Simulation summary

According to r2SCAN meta-GGA, CsNaH2 (I-42d) has a mass density of 2.75 g/cm³ and an atomisation energy per atom of 1.84 eV/atom.
According to r2SCAN meta-GGA, B20 RuGe (P213) has a mass density of 10.09 g/cm³, an energy relative to competing phases of 7 meV per atom and an atomisation energy per atom of 5.35 eV/atom.
At the r2SCAN meta-GGA level, GaRbH2 (#62) shows a mass density of 3.29 g/cm³, an energy relative to competing phases of -41 meV per atom and an atomisation energy per atom of 2.37 eV/atom.
According to DFT (PBE), TaAgSiO5 (#15) has a mass density of 6.27 g/cm³, an energy relative to competing phases of 24 meV per atom and an atomisation energy per atom of 6.13 eV/atom.
According to DFT (PBE), TiCrO3 (#161) has a mass density of 4.87 g/cm³, an atomisation energy per atom of 6.18 eV/atom and a total density of states (TDOS) at E_F of 0.19 per eV per atom.
At the r2SCAN+rVV10 level, CuCa2O2Br2 (#139) shows a mass density of 4.38 g/cm³, an energy relative to competing phases of -15 meV per atom and an atomisation energy per atom of 4.66 eV/atom.
At the r2SCAN+U+rVV10 level, MnOHF2 (#44) shows a mass density of 3.70 g/cm³ and an energy relative to competing phases of 59 meV per atom.
According to r2SCAN meta-GGA, BiCaLi (#216) has a mass density of 4.51 g/cm³, an energy relative to competing phases of 106 meV per atom and an atomisation energy per atom of 2.84 eV/atom.
At the r2SCAN+rVV10 level, NiMgP2S6 (#12) shows a mass density of 2.86 g/cm³, an energy relative to competing phases of 10 meV per atom and an atomisation energy per atom of 3.89 eV/atom.
At the r2SCAN+rVV10 level, TaLaSrO5 (#5) shows a mass density of 7.43 g/cm³, an energy relative to competing phases of 8 meV per atom and an atomisation energy per atom of 7.11 eV/atom.
According to r2SCAN meta-GGA, Cd4OF6 (#111) has a mass density of 6.23 g/cm³ and an atomisation energy per atom of 3.28 eV/atom.
According to DFT (PBE), TiBr4 (#13) (without spin polarization) has a mass density of 3.20 g/cm³ and an atomisation energy per atom of 3.35 eV/atom. Measurements on TiBr4 (Pa-3) find a cohesive energy of 3.13 eV per atom (heats of formation). Measurements on TiBr4 (cubic, Pa-3) find a density of 3.38 g/cm³ (X-ray diffraction).
At the r2SCAN+rVV10 level, PdCs2Se4 (#12) shows a mass density of 4.79 g/cm³ and an atomisation energy per atom of 3.22 eV/atom.
At the r2SCAN meta-GGA level, Nb5Si3B (P63/mcm) shows a mass density of 6.99 g/cm³, an energy relative to competing phases of -6 meV per atom, an atomisation energy per atom of 6.57 eV/atom and a total density of states (TDOS) at E_F of 0.46 per eV per atom.
At the r2SCAN meta-GGA level, BePt2 (#63) shows a mass density of 17.11 g/cm³, an energy relative to competing phases of 40 meV per atom, an atomisation energy per atom of 5.60 eV/atom and a total density of states (TDOS) at E_F of 0.47 per eV per atom.
According to r2SCAN+U, Tl2MnPdCl6 (P4/mbm) has a mass density of 5.27 g/cm³ and an energy relative to competing phases of 13 meV per atom.
At the r2SCAN+rVV10 level, SnPdRh3Mn3 (#160) shows a mass density of 9.85 g/cm³, an atomisation energy per atom of 5.01 eV/atom and a total density of states (TDOS) at E_F of 0.185 per eV per atom.
According to r2SCAN meta-GGA, Cr2CuTeSe2Cl (#76) has a mass density of 5.39 g/cm³, an energy relative to competing phases of 51 meV per atom and an atomisation energy per atom of 3.51 eV/atom.
At the r2SCAN+rVV10 level, FeCsBr4 (#88) shows a mass density of 3.70 g/cm³, an energy relative to competing phases of 39 meV per atom and an atomisation energy per atom of 3.13 eV/atom.
At the r2SCAN+U level, Fe2Co3Cl12 (#162) shows a mass density of 2.97 g/cm³ and an energy relative to competing phases of 0 meV per atom.
According to r2SCAN+rVV10, MoO2Br2 (#9) has a mass density of 4.27 g/cm³, an energy relative to competing phases of -33 meV per atom and an atomisation energy per atom of 4.35 eV/atom.
At the r2SCAN+rVV10 level, Cs2Hg3Te4 (Pnma) shows a mass density of 6.33 g/cm³, an energy relative to competing phases of 62 meV per atom and an atomisation energy per atom of 2.09 eV/atom.
According to r2SCAN+U, Na3CuFe2O6 (P-3m1) has a mass density of 4.52 g/cm³ and an energy relative to competing phases of 15 meV per atom.
According to r2SCAN+rVV10, CsPaS3 (P63/mmc) has a mass density of 4.66 g/cm³ and an atomisation energy per atom of 5.13 eV/atom.
At the optB86b-vdW level, AcTe2S (Cmcm) shows a mass density of 7.10 g/cm³, an energy relative to competing phases of -38 meV per atom and a total density of states (TDOS) at E_F of 0.17 per eV per atom.
According to r2SCAN+U+rVV10, Mn2Rb3F9 (#5) has a mass density of 4.04 g/cm³.
According to r2SCAN+rVV10, TlTe (#160) has a mass density of 7.42 g/cm³, an energy relative to competing phases of 161 meV per atom, an atomisation energy per atom of 2.54 eV/atom and a total density of states (TDOS) at E_F of 0.08 per eV per atom. In the lab, TlTe (tetragonal, I4/mcm) shows a density of 8.42 g/cm³.
At the r2SCAN+U level, Co2PO5H (#9) shows a mass density of 4.03 g/cm³ and an energy relative to competing phases of 58 meV per atom.
At the r2SCAN meta-GGA level, SrCdSn (P-62m) shows a mass density of 6.04 g/cm³, an energy relative to competing phases of 34 meV per atom, an atomisation energy per atom of 2.64 eV/atom and a total density of states (TDOS) at E_F of 0.13 per eV per atom.
At the r2SCAN+U level, Bi5Mn3Fe3O18 (P1) shows a mass density of 7.97 g/cm³ and an energy relative to competing phases of 75 meV per atom.
According to r2SCAN meta-GGA, Heusler SnNi2U has a mass density of 11.54 g/cm³, an energy relative to competing phases of 45 meV per atom, an atomisation energy per atom of 4.77 eV/atom and a total density of states (TDOS) at E_F of 1.26 per eV per atom.
According to DFT (PBE), In2CaP2 (#166) has a mass density of 4.35 g/cm³, an energy relative to competing phases of -44 meV per atom and an atomisation energy per atom of 3.31 eV/atom.